DFT results

Compound & Symmetry & Case & Theory & Remark & l = 1 component of the spin population in the atom's PAW sphere [electrons] \\
\hline
monoclinic HfO2 & P21/c & N on O's site next to interstitial Li, charge +1, spin 1/2, on the O site with 3 Hf at a mean 2.08 Å, about C1 symmetry, nucleus: N with 1 Li at 2.11 Å and 3 Hf at 2.14 to 2.22 Å, part of the defect and with the most spin & HSE06 & this charge is never the stable one & 0.523 \\